Simulation summary

nitrogen-doped 2H-MoSe2 (P63/mmc) at a doping level of 3.2×10²⁰ atoms/cm³ (1% Se-site substitution), bulk van der Waals crystal, ordered neutral dopants, lattice fixed at undoped-host r2SCAN+rVV10 values, 3m site | r²SCAN+rVV10 (remark: not checked against measurements) | mean nearest-neighbour distance of nitrogen 1.999 Å | displacement of the N atom from its ideal lattice site 0.77 Å | total magnetization per dopant atom 0.83 Bohr magnetons | mean nearest-neighbour distance at the substitution site in the pristine host 2.530 Å